* α-SrGeP2O8, neutral hydrogen interstitial (H_i), 48-atom cell: DFT (PBEsol) total spin magnetic moment of the cell 1 μ_B, highest spin magnetic moment among all atomic sites 0.245 μ_B
* CsCu5Se3 (Pmma), (100) surface, 5.0 Å film: r2SCAN meta-GGA nearest-neighbor distance averaged over all atoms 2.496 angstrom, z_max − z_min of the slab's atomic positions 4.626 angstrom, smallest interatomic separation 2.315 angstrom
* germanium telluride, free-standing 2D crystal: SOGGA calculated largest eigenvalue gap in the neighborhood of the Fermi level 1.764 eV, calculated energy of the lowest unoccupied state relative to the highest occupied state 1.764 eV
* tetragonal ordered Cd0.2Zn0.8O (I-4, tetragonal), nitrogen on the oxygen site (NO) (next to 1 Cd and 3 Zn), 1 in 15: SevenNet-0 (machine-learned potential) substitution energy E_sub 4.27 eV
* trigonal Fe2 Ni7 (P-31m, trigonal), cobalt on the nickel site (CoNi) (next to 6 Fe and 6 Ni), 1 in 21: PBEsol+DMFT long-time d-shell moment in the paramagnet (maximum over sites) 2.232 μ_B, maximum instantaneous local moment of a d shell 2.582 μ_B
* gamma-TiAl (P4/mmm), Mg substituting for Al, 25% Mg: SCAN density of states N(E) averaged over approximately EF ± 0.4 eV 0.870 states/eV per atom
* trigonal Mo3 Pd1 Rh5 Zr9 (P312, trigonal), far pair: r2SCAN+rVV10 density of states N(E) averaged over approximately EF ± 0.4 eV 0.566 states/eV per atom
* monoclinic F1 Se1 Zn1 (C2, monoclinic), (100) slab, 10.2 Å film: DFT (PBEsol) E_surf 0.36 J/m2
* trigonal Au2 La1 Mg1 Zn2 (P-3m1, trigonal), (10-10) slab, 3.9 Å film: r2SCAN meta-GGA work function Φ 4.11 eV
* trigonal Mg1 Sb2 Zr1 (P-3m1, trigonal): HSE06 hybrid DFT calculated Eg 0.00 eV
* TiTe (Pnma), (110) surface, 9.7 Å film: r2SCAN+rVV10 work function Φ 4.16 eV
* CoIr7Ge8 (R3): r2SCAN meta-GGA formation energy -0.13 eV atom⁻¹
* Pd7Cu5 (C2/m), (100) surface, 10.8 Å film: HSE12s density of states N(E) averaged over approximately EF ± 0.2 eV 0.360 states/eV per atom
* Ag5Hg4P8Cl5 (C2/m), neutral Cu interstitial, 44-atom cell, from the pure elements: HSE06 hybrid DFT (remark: doubtful: it includes the strain energy of another functional's geometry) defect formation energy 1.14 eV
* HgZnSn2Sb4 (I-4): GAM bulk modulus B 31 GPa
* trigonal Ta1 Ti1 W1 (P3m1, trigonal), manganese on the tantalum site (MnTa), 1 in 9: r2SCAN meta-GGA substitution energy E_sub 0.49 eV
* orthorhombic Co2 Mn1 Ni2 Pt4 (Immm, orthorhombic): DFT (PBEsol) magnetic moment per atom 1.00 Bohr magnetons per atom
* K8CoCuP4 (P2/m): MACE-MPA-0 (machine-learned potential) bulk modulus B 17 GPa
* orthorhombic Co1 Ir2 W1 (Amm2, orthorhombic), copper on the iridium site (CuIr) (site 3 of 3), 1 in 16: DFT (PBEsol) unit-cell edge length a 4.264 angstrom, unit-cell parameter b 5.396 angstrom, unit-cell edge length c 9.272 angstrom, average distance from the dopant site to its 12 nearest neighbors 2.652 angstrom, change in average atomic volume -0.642 %
* orthorhombic Pd1 Zn5 (Cmmm, orthorhombic): HSE06 hybrid DFT density of states N(E) averaged over approximately EF ± 0.2 eV 0.208 states/eV per atom
* SnGe2 (I41/amd), (001) surface, 4.5 Å film, hydrogen-capped: HISS calculated Eg^dir 3.478 eV
* tetragonal Pd1 Ta2 (P4/nmm, tetragonal), (001) slab, 9.3 Å film: rVV10 density of states N(E) averaged over approximately EF ± 0.2 eV 1.222 states/eV per atom
* rhombohedral N1 Sn1 Ti2 (R3m, rhombohedral), (11-20) slab, 4.6 Å film: HSE12s calculated Eg 0.00 eV
* Nb2Ti3C5 (C2/m), (100) surface, 8.9 Å film: HSE06 hybrid DFT (remark: doubtful: it includes the strain energy of another functional's geometry) E_surf 3.99 J/m2